## Hg2Zn6S5Se3 (space group R3m, No. 160), tellurium-on-selenium substitution (site 1 of 3), sublattice concentration 1/9
DFT-r2SCAN results
lattice constant a: 3.969 Å
lattice constant c: 79.05 Å
mean distance from the doped site to its 4 nearest neighbours: 2.581 Å
change in volume per atom: 1.076 %

## TiSnS2Se2 (110) (space group Imm2, No. 44), 10.2 Å slab
DFT-r2SCAN results
mean distance to the nearest neighbour: 2.450 Å
distance between the film's outermost nuclei: 8.575 Å
shortest distance between two atoms: 2.273 Å

## Zr4Mo4CN7 (space group Pm, No. 6), neutral nitrogen self-interstitial, supercell size: 32 atoms
DFT-r2SCAN results
density of states within about 0.4 eV of the Fermi level: 0.332 states/eV per atom

## stannite Cu2ZnSnS4, zirconium-on-tin substitution, sublattice concentration 1/4
DFT-HSE06 results
calculated widest gap near the Fermi level: 1.507 eV
calculated gap between filled and empty levels: 1.507 eV

## Zr2Ni4GaSb (10-10) (space group P-3m1, No. 164), 3.6 Å slab
HSE03+SOC results
calculated band gap: 0.00 eV

## CeSi2 (space group I41/amd, No. 141), germanium-on-silicon substitution, sublattice concentration 1/20
MS-B86bl results
remark: doubtful: it includes the strain energy of another functional's geometry
substitution energy: 0.08 eV

## Pt2NiAl3 (space group P4/mmm)
r2SCAN+rVV10 results
calculated band gap: 0.00 eV

## AgPS (100) (space group Pnma, No. 62), 5.9 Å slab
optB88-vdW results
density of states within about 0.2 eV of the Fermi level: 0.073 states/eV per atom

## TaNbWCo9 (space group C2, No. 5), vanadium-on-niobium substitution, sublattice concentration 1/4
DFT-PBEsol results
remark: doubtful: it relaxed to a cell whose proportions differ from the given one's by over 8%
substitution energy: 0.09 eV

## Sn2TiO4 (space group P42/mbc, No. 135), cadmium-on-titanium substitution, sublattice concentration 1/4
DD-r2SCANH results
remark: doubtful
net spin moment of the cell: 0.001 μB

## Ba2MgS2I2 (space group I4/mmm, No. 139)
MS2 results
formation energy: -2.02 eV/atom

## RuIr2Si2 (space group P-3m1, No. 164), palladium-on-iridium substitution, sublattice concentration 1/12
DFT-PBEsol results
substitution energy: -0.16 eV

## MnGa (space group R-3m), Re substituting for Mn (site 1 of 3), 1 in 13
HISS results
density of states within about 0.4 eV of the Fermi level: 0.332 states/eV per atom
spin polarisation near the Fermi level: -34.47 %
net spin moment of the cell: 44.96 μB
largest spin moment on one atom: 4.032 μB

## Y8FeGa2 (space group C2/m), (100) surface, 8.5 Å film
WC results
work function: 2.51 eV

## BaLaNi2As2 (space group P-3m1, No. 164), tin-on-arsenic substitution, sublattice concentration 1/8
DFT-r2SCAN results
substitution energy: 1.79 eV

## MgZn2S3 (100) (space group Cmc21, No. 36), 11.6 Å slab
DFT-PBEsol results
ionization energy: 6.48 eV

## Au2Zn3 (100) (space group Fdd2, No. 43), 6.9 Å slab
SG4 results
calculated band gap: 0.00 eV

## YCuIn (10-10) (space group P-62m, No. 189), 6.4 Å slab
DFT-HSE06 results
remark: doubtful: it includes the strain energy of another functional's geometry
surface energy: 1.44 J/m2

## Hf3Zr3S2Se10 (space group Cm, No. 8)
evGW0@r2SCAN results
calculated band gap: 1.22 eV

## MgRu2B2 (space group P4/mbm, No. 127), copper-on-ruthenium substitution, sublattice concentration 1/12
DFT-HSE06 results
remark: doubtful: the cell isn't fully relaxed
density of states within about 0.4 eV of the Fermi level: 0.169 states/eV per atom

## CsSrF3 (space group P4/mbm, No. 127), neutral cesium-on-strontium antisite, supercell size: 40 atoms
DFT-PBEsol results
net spin moment of the cell: 1 μB
largest spin moment on one atom: 0.164 μB

## MgFeRhPt (space group F-43m, No. 216), nickel-on-rhodium substitution, sublattice concentration 1/8
PBEsol+DMFT results
largest lasting moment of a d shell in the paramagnet: 2.942 μB
largest instantaneous moment of a d shell: 3.063 μB

## RuPt2Al4 (11-20) (space group R-3m, No. 166), 10.5 Å slab
HSE12s+SOC results
density of states within about 0.2 eV of the Fermi level: 0.327 states/eV per atom

## CoPt2Ni (11-20) (space group R-3m, No. 166), 6.7 Å slab
PET-OMat-S (machine-learned potential) results
surface energy: 2.21 J/m2

## SnGeSi2Se8 (space group C2), neutral Sn vacancy, 48-atom cell, from the pure elements
DFT-HSE06 results
formation energy: 4.03 eV

## Co2AuTe4 (space group I41/amd), neutral Te-on-Au antisite, 28-atom cell
DFT-HSE06 results
density of states within about 0.4 eV of the Fermi level: 0.193 states/eV per atom

## Sc4ZrN5 (010) (space group Immm, No. 71), 4.5 Å slab
DFT-PBEsol results
surface energy: 1.50 J/m2

## RuRh3Al4 (space group Pmmm, No. 47)
DFT (LDA) results
density of states within about 0.4 eV of the Fermi level: 0.208 states/eV per atom

## TaMo2 (110) (space group P4/mmm, No. 123), 9.0 Å slab
vdW-DF3-opt1 results
remark: doubtful
density of states within about 0.2 eV of the Fermi level: 0.784 states/eV per atom

## Cu4In3Sn3Bi2 (space group Cm, No. 8)
HSEsol results
calculated band gap: 0.00 eV

## MoSi2, (001) film, about 8 Å thick, with As for the outermost Si
DFT-r2SCAN results
density of states within about 0.2 eV of the Fermi level: 0.642 states/eV per atom

## Ge6Si5C3 (space group Cm, No. 8), phosphorus-on-carbon substitution (next to 4 Ge), sublattice concentration 1/6
DFT-r2SCAN results
lattice constant a: 25.97 Å
lattice constant b: 3.692 Å
lattice constant c: 5.145 Å
mean distance from the doped site to its 4 nearest neighbours: 2.385 Å
change in volume per atom: 3.843 %